SiCl adlayer on the Ni/Si-terminated NiSi(111) surface, 1.16 nm² cell by r2SCAN+rVV10//rev-vdW-DF2 (remark: not checked against measurements; at best metastable in rev-vdW-DF2) => mean formation energy per adsorbate (10.4 per nm², against SiH4(g), HCl(g) and H2(g)) -0.94 eV
CF$_{3}$C(O)O* → CF$_{2}$C(O)O* + F* on Ir(111) by harmonic transition-state theory on r2SCAN+rVV10//rev-vdW-DF2 (remark: the same calculation in rev-vdW-DF2 missed its lab check on barriers; the barrier may be too low, as DFT didn't follow the whole path) => log10 of the forward rate constant in s⁻¹ (200 °C) -2.6, log10 of the forward rate constant in s⁻¹ (300 °C) 0.2, log10 of the forward rate constant in s⁻¹ (400 °C) 2.1, log10 of the backward rate constant in s⁻¹ (300 °C, per site at unit coverages) 2.4
Cl-covered Pt(111) (5.6 Cl atoms per nm² on the terrace), etch step *PtCl2 + *Cl → PtCl3(g) (the Pt is an adatom, and takes Cl from the terrace), 1.07 nm² cell by RPBE//r2SCAN+rVV10 (remark: not checked against measurements; its electronic state is in doubt; the open-shell product is less sure) => overall barrier (largest rise from any state to a later one, desorption included) 1.80 eV
densified non-crystalline SiO$_{2}$, one CO2 molecule, at one cell's bottleneck, in a ring of 9 Si and 9 O atoms, centred 1.95 Å from the nearest atom of the undisturbed glass, closest contact C to O 2.35 Å, at the transition state by r2SCAN+rVV10 (remark: the glass is a bond-switching model) => harmonic wavenumber of the guest with the glass held still (7th highest mode) 200 cm-1, harmonic wavenumber of the guest with the glass held still (8th highest mode) 180 cm-1
solid Al(NMe3)H3, molecular crystal, space group R3m, 1 formula unit per primitive cell, hypothetical packing copied from the Ga analogue by rev-vdW-DF2 (remark: this method missed its lab check on differences between like compounds; melting and decomposition are ignored; this method overstates metal-organics' vapor pressures, on average over tenfold; the crystal has an imaginary mode; this functional's sublimation energies depend on the pseudopotentials) => log10 of the vapor pressure in Pa (0 °C) -0.1, log10 of the vapor pressure in Pa (25 °C) 1.0, log10 of the vapor pressure in Pa (50 °C) 1.9, log10 of the vapor pressure in Pa (100 °C) 3.3, sublimation temperature at a vapor pressure of 1 Torr 330 K
gaseous SnF2Cl2, name: dichlorodifluorotin by ωB97M-V without VV10//ωB97X-D3(BJ) => dipole moment 1.54 D
the gas-phase dissociative ionization e⁻ + LaO(OH) → La(OH)⁺ + O + 2 e⁻ by PBE0-D3(BJ)//ωB97X-D3(BJ) (remark: not checked against measurements) => thermochemical threshold energy at 0 K 12.39 eV
low-density amorphous InGaZnO$_{4}$ (4.75 g/cm³), O atom (bonded to 1 In, 1 Ga and 1 Zn; 3.86 Å from the defect) at an O vacancy (charge +2; the missing O was bonded to 1 In, 1 Ga and 1 Zn; nearest metals Zn at 2.3 Å, In at 3.3 Å, Ga at 3.3 Å and In at 3.6 Å) by r²SCAN (remark: such values missed their lab check; a learned potential made the glass) => quadrupole coupling C_Q of ¹⁷O -6.21 MHz, field-gradient asymmetry η 0.36
monoclinic hafnia, nitrogen incorporated on the oxygen sublattice, charge 0, spin 1/2, on the O site with 3 Hf at a mean 2.08 Å, about C1 symmetry, nucleus: Hf with 6 O at 2.04 to 2.23 Å and 1 N at 2.10 Å, 2.1 Å from the atom with the most spin by HSE06 (remark: this charge is never the stable one; the isotropic part lacks core polarization) => principal ¹⁷⁷Hf hyperfine value (smallest in size) -22.3 MHz, principal ¹⁷⁷Hf hyperfine value (middle in size) -24.1 MHz, principal ¹⁷⁷Hf hyperfine value (largest in size) -25.8 MHz
GaAs (gallium(III) arsenide), pair made of nitrogen incorporated on the arsenic sublattice and an arsenic monovacancy, charge 0, spin 1/2, about C1 symmetry, nucleus: Ga with 1 N at 2.07 Å and 2 As at 2.56 Å, with the most spin by r2SCAN on HSE06 geometries (remark: this charge is never the stable one) => net spin on the atom (in its Voronoi cell) 0.398 electrons
NH$_{2}$/NH-terminated β-Si$_{3}$N$_{4}$(0001) (6.0 NH$_{2}$ nm⁻², 6.0 NH nm⁻²), reaction N-Si(SiCl3)Cl2* + H → N-Si(SiCl3)Cl* + HCl (ligand's removal by a hydrogen atom; following N-H* + Si2Cl6 → N-Si(SiCl3)Cl2* + HCl; the grafted Si is bonded to one NH of the surface; SiCl3 = trichlorosilyl), 1.50 nm² cell by transition-state theory on rev-vdW-DF2//r2SCAN+rVV10 (remark: not checked against measurements) => log10 of the rate of crossing the barrier in s⁻¹ (from the gas at 1 Torr, per free site, 100 °C) 1.9, log10 of the rate of crossing the barrier in s⁻¹ (from the gas at 1 Torr, per free site, 200 °C) 2.6, log10 of the rate of crossing the barrier in s⁻¹ (from the gas at 1 Torr, per free site, 300 °C) 3.1, log10 of the rate of crossing the barrier in s⁻¹ (from the gas at 1 Torr, per free site, 400 °C) 3.4
α-AlF$_{3}$(01$\bar{1}$2) (CN = 5 site), reaction Al(NMe2)* + F* + HNMe2(g) → Al(NMe2)2* + HF(g) at a top Al atom (originally bonded to 5 F), 1.92 nm² cell by RPBE//r2SCAN+rVV10 (remark: not checked against measurements; a state may be metastable) => reaction energy of the ligand's uptake 1.65 eV
an O vacancy with added H near the interface of amorphous Al2O3 on amorphous InGa3Zn2O8, 0.3 Å into the amorphous InGa3Zn2O8 from interface 1 by HSE06 (remark: one site in one model; not checked against measurements) => binding energy (positive if bound) relative to a free H atom (charge +1 before and after) 3.01 eV
Os (osmium) (P6$_{3}$/mmc), suspended 0.63 nm diameter [2$\bar{1}$$\bar{1}$0]-oriented nanowire, 6 atoms per repeat by PBEsol on rescaled r2SCAN geometries (remark: not checked against measurements) => excess energy over the bulk crystal (0 K) 2.234 eV/atom, excess energy per nominal surface area (0 K) 4.01 J/m²
an O vacancy near the interface of amorphous SiO2 on amorphous InGaZnO4 (model 2), 1.2 Å into the amorphous InGaZnO4 from interface 1, total charge +2, reaction: H in the O vacancy + H on a nearby anion → the vacancy + H2 by HISS + transition-state theory with a kT/h prefactor (remark: one path at one site in one model; the reactants have a lower arrangement; not checked against measurements) => log10 of the zero-point-corrected forward rate per second (at 125 °C) 1.2, log10 of the zero-point-corrected forward rate per second (at 400 °C) 6.2
gas-phase reaction tmeda → CH3N(CH3)CH2CH2 + N(CH3)2, tmeda: tetramethylethylenediamine by a collision-limit estimate on CCSD(T)//PBE0-D3(BJ) with Lindemann falloff (remark: not checked against measurements) => log10 of an upper bound on the rate constant in s⁻¹ (300 °C, in 100 Pa of N2) -8.1
the product complex of the gas-phase protolysis WH2Cp2 + HI → WH2CpI + CpH, singlet by ωB97M-V//ωB97X-D3(BJ) (remark: not checked against measurements) => enthalpy at 298 K relative to the separated reactants -25.0 kJ/mol
the reaction Al(C2H5)2Cl* → Al(C2H5)2* + Cl* on Al-terminated Al3Ta(110) by rev-vdW-DF2 (remark: this method missed its lab check) => activation barrier from the adsorbed reactant 0.51 eV, energy of the transition state relative to the gas-phase reactant -1.20 eV
Si(100)-(2×1):H with H–Si–Si–H dimers, C atom (in C3H8N; bonded to 2 H, N and C) of the adsorbed product of the step Si-H* + Hf(NEtMe)4 → Si-NEtMe* + HfH(NEtMe)3, coverage 0.85 per nm² by PBEsol ΔSCF on r2SCAN+rVV10 geometries (remark: the product may have lower forms) => core-level C 1s binding energy (from the vacuum level of the adsorbate-free surface, calibrated to one measured line) 290.12 eV
amorphous In-Ga-Zn oxide (In:Ga:Zn = 2:1:1), O atom (bonded to 1 In, 2 Ga and 1 Zn; 3.24 Å from the defect) at an O vacancy (charge +2; the missing O was bonded to 3 In and 1 Zn; nearest metals In at 2.1 Å, In at 2.4 Å, Zn at 2.5 Å, In at 2.8 Å and Zn at 3.1 Å) by r²SCAN (remark: such values missed their lab check; a learned potential made the glass; includes a lasting rearrangement of the glass) => quadrupole coupling C_Q of ¹⁷O -3.78 MHz, field-gradient asymmetry η 0.71
gas-phase dissociative ionization e⁻ + Sn(CH2Ph)Cl3 → Sn(CH2Ph)Cl2 + Cl⁺ + 2 e⁻ by B2GP-PLYP-D3(BJ)//ωB97X-D3(BJ) (remark: not checked against measurements) => thermochemical threshold energy at 0 K 16.51 eV
an extra F atom in amorphous Ti35Al15N50, in one cell, at the highest saddle of the easiest endless path, with nearby atoms Ti 2.00, Al 2.27, N 2.28 Å away, without zero-point energy by PBEsol on rescaled r2SCAN geometries (remark: not checked against measurements; for H in metallic glasses such barriers are mostly above the measured ones; a learned potential made the glass) => activation energy of permeation (per atom, from F2 gas) -2.16 eV
amorphous indium zinc oxide with an atomic In:Zn ratio of 1:3, Zn atom (bonded to 4 O; 3.12 Å from the defect) at interstitial H (charge +1; as a hydroxyl; nearest metals Zn at 2.3 Å, Zn at 2.4 Å, Zn at 2.4 Å, Zn at 2.6 Å and Zn at 2.6 Å) by LAK on r2SCAN geometries (remark: such values missed their lab check; a learned potential made the glass) => quadrupole coupling C_Q of ⁶⁷Zn -19.8 MHz
isolated neutral K–Co atom pair, lowest electronic state found, spin-unrestricted by scalar-relativistic r2SCAN => net number of unpaired spins (0.2 Å apart) 2, net number of unpaired spins (0.25 Å apart) 2, net number of unpaired spins (0.3 Å apart) 2, net number of unpaired spins (0.35 Å apart) 2, net number of unpaired spins (0.4 Å apart) 2, net number of unpaired spins (0.45 Å apart) 2
gaseous LaCl3(AsH3), name: (arsine)trichlorolanthanum by CCSD(T)//ωB97X-D3(BJ) (remark: not checked against measurements) => vertical ionization energy 10.85 eV, adiabatic ionization energy 9.27 eV, vertical electron affinity 0.60 eV, adiabatic electron affinity 1.13 eV, anion vertical detachment energy 1.44 eV
Cu$_{2}$Al$_{3}$ (P$\bar{3}$m1), V_CuV_Al by RPBE (remark: not checked against measurements; its lowest form is 2 × Cu vacancy plus Cu on Al's site) => binding energy (positive if they attract) (2 × Cu vacancy and Cu on Al's site) 0.20 eV
Si2ON2 (Cmc21), P on O's site by DD-RSH-CAM (remark: the host's gap may be too wide; this method missed its lab check) => transition level above valence band (+1/0) 2.02 eV, transition level below conduction band (+1/0) 6.09 eV, transition level above valence band (0/-1) 4.04 eV, transition level below conduction band (0/-1) 4.07 eV
bare (0001)-oriented ruthenium surface by r2SCAN on r2SCAN+rVV10 geometries => work function 5.05 eV
hexagonal lanthana, cadmium incorporated on the lanthanum sublattice by DD-RSH-CAM (remark: r2SCAN misplaces the host's 4f levels; the host's gap may be too wide; this method missed its lab check) => transition level above valence band (+1/-1) 2.06 eV, transition level below conduction band (+1/-1) 4.22 eV, transition level above valence band (-1/-3) 4.99 eV, transition level below conduction band (-1/-3) 1.29 eV
H$_{2}$SO$_{4}$-facilitated splitting of the B(OH)$_{2}$-OSi(OH)$_{3}$ cluster (borosilicate glass model) at its B-O linkage by a water molecule in aqueous medium, 3 further explicit waters, etchant at 1 mol/L, its parts already together, an alternative to the lowest path found, associative path by r2SCAN-D4/SMD//B3LYP-D4 (remark: this method missed its lab check) => Gibbs energy barrier at 25 °C (largest rise from the reactants or any minimum reached first) 50.2 kJ/mol
an 8-layer stack of MoSe2 in AbA BcB CaC AbA BcB CaC AbA BcB stacking, sites lettered from the bottom, anions in capitals by r2SCAN+rVV10 (remark: not checked against measurements) => share of the valence band maximum on layer 6 from the bottom 29 %, share of the valence band maximum on layer 7 from the bottom 46 %, share of the valence band maximum on layer 8 from the bottom 17 %, conduction band minimum relative to the vacuum above (at 0.56 of the way from Γ to K) -4.397 eV, share of the conduction band minimum on layer 1 from the bottom 24 %, share of the conduction band minimum on layer 2 from the bottom 39 %
Ga$_{0.75}$Sc$_{0.25}$N in the NaCl (B1) structure containing 8.33% aluminum on the metal sites, stress-free, one quasi-random Ga32Sc12Al4N48 cell by PBEsol => lattice constant a 4.279 Å